DFT results

- K₂SnPbF₆ (No. 6): EV93 calculated bandgap energy 3.9 eV